Calculated properties

crystal  symmetry  functional  DFT band gap in the rutile structure [eV]
strontium diiodide  Fm3̄m, cubic  the relaxation of a second structure type (r²SCAN)  4.29